crystal; space group; functional; shortest distance from B to its first shell of neighbours [Å]; longest distance from B to its first shell of neighbours [Å]
monoclinic AlBN₂; No. 6; r2SCAN+rVV10; 1.370; 1.370